Computed values

r2SCAN+rVV10 gives a Cl atom (bonded to 3 Cu of the surface) of the adsorbed product of the step MoCl5 → MoCl4* + Cl* on bare Cu(111) (coverage 1.14 per nm²) (remark: the product may have lower forms) a shortest bond length Cl-Cu (to the surface) of 2.34 Å, a longest bond length Cl-Cu (to the surface) of 2.36 Å and a height above the adsorbate-free surface's top heavy atom of 1.9 Å.